low-density amorphous structure of InGaZnO$_{4}$ at 5.24 grams per cubic centimetre, O atom (neighbours Ga at 1.83 Å (which has 3 O), Ga at 1.86 Å (5 O), Zn at 1.99 Å (5 O); 2.77 Å from the defect) at an O vacancy with one H 2.5 Å away (charge 0; as H on metal; the missing O was bonded to 1 Ga and 2 Zn; the metals nearest to the vacant site are Ga at 1.7 Å, Zn at 1.8 Å, Zn at 2.2 Å, Ga at 3.5 Å and Zn at 3.6 Å) | LAK on r2SCAN geometries (remark: a learned potential made the glass; this form is never the stable one in HSE06) | s-orbital spin population in the atom's PAW sphere: 0.005 electrons | p-orbital spin population in the atom's PAW sphere: 0.065 electrons